Computed values

- Au<sub>3</sub>Fe (C2/m): DFT (PBE) (remark: doubtful: it includes the strain energy of another functional's geometry) formation energy from the elements 0.16 eV per atom
- HfRe<sub>2</sub> (P6<sub>3</sub>/mmc), +0.75% equibiaxial strain in (0001): SevenNet-l3i5 (machine-learned potential) (remark: without LO-TO splitting) highest Γ-point phonon frequency 264 cm-1